First-principles data

At the r2SCAN level, orthorhombic scandium monogermanide (Cmcm, orthorhombic) shows a mean atomic volume of 19.1 Å³/atom.